DFT results

Task: estimate the HISS result for interstitial H defect near the a-SiO2/β-Ga2O3 interface with (-201) orientation (0.1 Å into the β-Ga2O3 from interface 2, bonded to 1 O at charge +1, bonded to 1 Ga at charge -1) (remark: one site in one model; shallow levels aren't counted; its depth differs with its charge).
Answer: stable defect charge with Fermi energy at the valence band top of β-Ga2O3 1 e and stable charge with the Fermi level at the CBM of β-Ga2O3 -1 e

Task: estimate the HSE06 result for a missing O atom near the interface of noncrystalline Al2O3 with the β-Ga2O3(-201) surface (3.3 Å into β-Ga2O3 from interface 1, site bonded to 3 Ga) (remark: one site in one model; shallow levels aren't counted).
Answer: stable defect charge with Fermi energy at the valence band top of β-Ga2O3 2 e and stable charge with the Fermi level at the CBM of β-Ga2O3 0.00 e